Simulation summary

## Ti6CN5 (P-6m2)
r²SCAN results
density: 5.149 g/cm³
mean distance to the nearest neighbour: 2.149 Å
lattice constant a: 2.910 Å
lattice constant c: 16.23 Å
mean distance from the Ti site to its 6 nearest neighbours: 2.157 Å

## CdSrH2O2F2 (Pm)
r²SCAN results
density: 4.358 g/cm³
mean distance to the nearest neighbour: 1.521 Å
lattice constant a: 4.976 Å
lattice constant b: 3.658 Å
lattice constant c: 5.695 Å
β of the conventional cell: 90.86 °

## sodium alanate (Cmcm)
r²SCAN results
density: 1.141 g/cm³
mean distance to the nearest neighbour: 1.725 Å
lattice constant a: 7.023 Å
lattice constant b: 6.401 Å
lattice constant c: 6.992 Å
mean distance from Al to its 4 nearest neighbours: 1.621 Å
measured: NaAlH4 (phase not stated): density 1.27 g/cm³ (X-ray density, tetragonal, X-ray diffraction)

## Zn2CdMgSe4 (Amm2)
r²SCAN results
density: 4.830 g/cm³
mean distance to the nearest neighbour: 2.503 Å
lattice constant a: 4.123 Å
lattice constant b: 8.237 Å
lattice constant c: 11.81 Å
mean distance from the Se site to its 4 nearest neighbours: 2.537 Å